Computed values

Q: What does LAK on r2SCAN geometries give for an O atom (bonded to 2 In, 1 Ga and 1 Zn at 1.87 to 2.19 Å) in amorphous indium gallium zinc oxide with an atomic ratio of In:Ga:Zn = 1:3:6 (defect-free, melt-quenched sample 3) (remark: such values missed their lab check; a learned potential made the glass)?
A: The C_Q(¹⁷O) is -3.94 MHz.

Task: estimate the PW6B95-D3(BJ)//ωB97X-D3(BJ) result for gas-phase ligand exchange between HfI₄ and AlCl₃ to form HfClI₃ and AlCl₂I (remark: not checked against measurements).
Answer: reaction enthalpy ΔH$_{r}$ (298 K) -2.1 kJ mol⁻¹

Q: What does r2SCAN+rVV10 give for an SnS-type monolayer of SnTe (at +4% biaxial strain, uniform polarization reversal at fixed lattice, s is the path length over all atoms) (remark: not checked against measurements)?
A: The metal-atom polar displacement along the armchair axis (s = 0.11 Å) is 0.35 Å, the metal-atom polar displacement along the armchair axis (s = 0.24 Å) is 0.27 Å, the metal-atom polar displacement along the armchair axis (s = 0.39 Å) is 0.16 Å, the metal-atom polar displacement along the armchair axis (s = 0.47 Å) is 0.09 Å and the metal-atom polar displacement along the armchair axis (s = 0.58 Å) is 0.00 Å.

Task: estimate the DFT-r2SCAN result for interstitial H next to interstitial N in monoclinic HfO2 in P21/c (charge 0) (remark: such values missed their lab check, which had only other elements; the frozen core may make Hf's shifts 10 to 20% too large).
Answer: initial-state Hf 4f core-level binding energy shift relative to the pristine crystal for an atom 2.3 Å from the defect center 0.10 eV, initial-state Hf 4f core-level binding energy shift relative to the pristine crystal for an atom 2.5 Å from the defect center 0.04 eV, initial-state Hf 4f core-level binding energy shift relative to the pristine crystal for an atom 2.7 Å from the defect center 0.14 eV, ΔE$_{B}$(Hf 4f) relative to the perfect crystal (initial state, mean of 2 atoms 2.9 Å from the defect centre) 0.07 eV and initial-state Hf 4f core-level binding energy shift relative to the pristine crystal for an atom 3.0 Å from the defect center 0.01 eV

Q: What does DFT-r2SCAN give for an O atom (of a hydroxyl; neighbours Ga at 1.92 Å (which has 4 O), In at 2.21 Å (6 O), Zn at 2.29 Å (5 O); H at 0.982 Å; 0.98 Å from the defect) at interstitial H (charge +1; as a hydroxyl; nearest metals Zn at 2.2 Å, Ga at 2.3 Å, In at 2.4 Å, In at 2.6 Å and Zn at 2.7 Å) in amorphous InGaZnO4 (remark: not checked against measurements; a learned potential made the glass; without the cell's charged background, about 0.2 eV higher per unit of positive charge; with the core hole its sign may differ)?
A: The initial-state ΔBE(O 1s) vs. the O mean in the defect-free film is 1.36 eV and the initial-state oxygen 1s core-electron binding energy minus that of the same atom without the defect is 1.72 eV.

Task: estimate the harmonic transition-state theory on r2SCAN+rVV10//rev-vdW-DF2 result for the loss of one H atom from adsorbed SiH$_{3}$F to the Ru(0001) surface, leaving SiH$_{2}$F* and H* (remark: the same calculation in rev-vdW-DF2 missed its lab check on barriers; it probably has a faster way to split; no saddle, as the path falls straight to the products; a reactant or product has no intact minimum; further bonds break past the saddle).
Answer: base-10 logarithm of the per-site reverse rate constant in s⁻¹ at 300 °C and unit coverages 12.9

Q: What does DFT (LDA) give for Hf$_{0.5}$Zr$_{0.5}$O$_{2}$, polar orthorhombic phase (Pca21) ((011) thin film under +2% biaxial strain, one quasirandom Hf$_{16}$Zr$_{16}$O$_{64}$ supercell) (remark: not checked against measurements)?
A: The a is 5.302 Å, the lattice constant b is 5.000 Å and the c lattice parameter is 5.030 Å.

Task: estimate the PBEsol + non-self-consistent spin-orbit coupling on rescaled r2SCAN geometries result for a free-standing 1.73 nm thick (100) film of Ir in Fm-3m (9 atomic layers).
Answer: electronic density of states at the Fermi energy, N(E$_{F}$) 0.938 states/(eV atom)

Task: estimate the RPBE result for cubic GaAs in F$\bar{4}$3m (uniaxial tension along [111] superimposed on a constant hydrostatic tensile stress of 2 GPa, other stress components relaxed, stress and strain relative to the hydrostatic state) (remark: not checked against measurements).
Answer: ideal tensile strength (first maximum of the true stress) 7.30 GPa and engineering tensile strain at peak stress 12.5 %

Task: estimate the r2SCAN+rVV10 result for a loss peak (mostly the O-H stretch of OH bonded to two In) in the infrared difference spectrum (after less before, reacting groups only, field normal to the surface, 20 cm-1 line width) of the step O-H* + SiMe3(NMe2) → O-SiMe3* + HNMe2 on hydroxylated bixbyite In2O3(111), with 3.4 bridging OH per nm² (1.8 nm² cell) (remark: not checked against measurements; noisy force constants; the product may have lower forms).
Answer: integrated IR intensity of a single line as high as the loss peak, per cell 11 km/mol

Task: estimate the HSE06-D3(BJ)//r2SCAN+rVV10 result for the reaction Si3H8(g) → SiH(SiH3)2* + H* (dissociative adsorption; SiH(SiH3)2 goes to the Ge atom and H to the Si atom) at neighbouring atoms of two dimers in one row (bare Si and bare Ge) on clean Si(001) 2×1 (surface cell area 2.36 nm²) (remark: not checked against measurements; a state with two lone dangling bonds may have a lower, spin-polarized form).
Answer: reaction energy from separated reactants to product -2.34 eV

Task: estimate the r2SCAN+rVV10 result for the reaction N-H* + MoCl5 → N-MoCl4* + HCl at a full inhibitor layer of dichlorodimethylsilane (bound by SiMe2Cl2 + H* → SiC2H6Cl* + HCl; 2.6 per nm²), less one molecule per cell, on a-Si$_{3}$N$_{4}$ slab terminated by NH$_{2}$ (4.3 nm⁻²) and NH (4.3 nm⁻²) (1.16 nm² surface unit cell) (remark: one patch of a glass that a learned potential made; the slab has a lower form).
Answer: reacting Mo···N separation at the transition state 2.12 Å, reacting N···H separation at the transition state 1.37 Å, reacting Mo···Cl separation at the transition state 3.79 Å and reacting H···Cl separation at the transition state 1.58 Å

Task: estimate the transition-state theory on optB88-vdW//r2SCAN+rVV10 result for the reaction O-H* + SiMe2(C2H4CF3)(NMe2) → O-SiMe2(C2H4CF3)* + HNMe2 (SiMe2(C2H4CF3)(NMe2) = (dimethylamino)dimethyl(3,3,3-trifluoropropyl)silane) on methyl-terminated amorphous SiO$_{2}$ with residual OH (2.8 Si-CH$_{3}$ and 1.4 OH per nm²), a model of SiOCH (cell footprint 1.45 nm², gas pressure set to 10 Pa) (remark: r2SCAN+rVV10 missed its lab check on sticking probabilities; one patch of a glass that a learned potential made; the slab may have a lower form).
Answer: E$_{a}$(from adsorbed state, 250 °C) in the Arrhenius rate law 0.48 eV, log10(k/s⁻¹) from the adsorbed state at 250 °C 6.7, log k$_{b}$ (base 10, backward reaction, s⁻¹) at 250 °C -0.9 and lg of the reactive collision probability at the surface at 250 °C -2.0

Task: estimate the LC-ωPBE-D3(BJ)/SMD//B3LYP-D4 result for the breaking of the silicon-silicon bond in Si(OH)$_{3}$-SiH$_{3}$ (a molecular model of silicon) by liquid water (no further explicit waters, etchant at 1 mol/L, direct path with no adduct) (remark: this method missed its lab check).
Answer: free energy of the pre-reaction complex with respect to the isolated reactants at 25 °C 8.4 kJ mol⁻¹, Gibbs energy of the transition state relative to the separated reactants (Si-O forms, Si-Si breaks and H transfer, 25 °C) 163.8 kJ/mol and free energy of the product complex with respect to the isolated reactants at 25 °C -88.9 kJ mol⁻¹

Task: estimate the PBE0-D3(BJ)//ωB97X-D3(BJ) result for the reactant complex of the gas-phase ligand exchange Ni(CH2CHCH2)Cp + AlH3 → NiHCp + AlH2(CH2CHCH2) (singlet spin state) (remark: not checked against measurements).
Answer: ΔH_298 with respect to the isolated reactants -92.2 kJ mol⁻¹

Q: What does DFT (LDA) give for a parallel bilayer of MoSi2N4 midway between AbBcBbA BcCaCcB and AbBcBbA CaAbAaC stacking (anions in capital letters, lowest plane first, gate-doped equally from both sides, carrier distribution at 300 K, atoms not allowed to move) (remark: not checked against measurements)?
A: The electronic free energy relative to AbBcBbA BcCaCcB stacking with 3×10¹³ holes per cm² is 9.84 meV per unit cell, the electronic free energy relative to AbBcBbA BcCaCcB stacking with 1×10¹³ holes per cm² is 9.89 meV per unit cell, the electronic free energy relative to AbBcBbA BcCaCcB stacking with 0.3×10¹³ holes per cm² is 9.82 meV per unit cell, the electronic free energy relative to AbBcBbA BcCaCcB stacking with no carriers is 9.75 meV per unit cell, the electronic free energy relative to AbBcBbA BcCaCcB stacking with 0.3×10¹³ electrons per cm² is 9.82 meV per unit cell and the electronic free energy relative to AbBcBbA BcCaCcB stacking with 1×10¹³ electrons per cm² is 9.85 meV per unit cell.